{"compound": "CaAl2Se3S", "space_group": "Ccc2", "method": "TPSS", "directional harmonic mean hole mass ⟨1/m_h*⟩⁻¹ [mₑ]": 0.661}
{"compound": "HfO2", "space_group": "C2/m", "experimental value": "HfO2 (phase not stated): band gap = 5.8 eV (approximate value)", "method": "HSE06", "calculated VBM–CBM gap [eV]": 6.59}
{"compound": "BGaInP3", "space_group": "P3m1", "method": "r²SCAN+D3(BJ)", "atomic volume [Å³/atom]": 18.9}
{"compound": "NbTi2C2N", "space_group": "P3m1", "method": "GGA-PBEsol", "bulk resistivity at room temperature [uOhm cm]": 26.6}